DFT results

formula & symmetry & system & functional & result \\
\hline
La2NiMnO6 & I4/m & - & r2SCAN+U & D_calc 6.98 g/cm3; decomposition energy ΔEd (compound minus competing phases) -92 meV atom⁻¹ \\
RbTe & P-62m & - & r2SCAN & V/N 48.3 Å³ per atom \\
NaNiRuO4 & P-1 & transition: Néel & r2SCAN+U fit to orders, Monte Carlo & Néel temperature from energy mapping 108 K \\
CsYZnTe3 & Cmcm & - & HSE06, on r2SCAN+rVV10's cells & HSE06 bandgap pressure coefficient dE_g/dP -104.9 meV per GPa; HSE06 band gap volume deformation potential 2.27 eV \\
NaAg2PS4 & I-42m & - & r2SCAN+rVV10 & D_calc 3.98 g/cm3; decomposition energy ΔEd (compound minus competing phases) 7 meV atom⁻¹; atomization energy per atom 3.43 eV per atom \\
BaSmPt & P4/nmm & - & r2SCAN & formation energy from the elements -0.83 eV per atom \\
ThRuGa & P-62m & - & r2SCAN & formation energy from the elements -0.65 eV per atom \\
BeHF & Cmcm & - & HSE06 & theoretical lowest direct bandgap 8.02 eV \\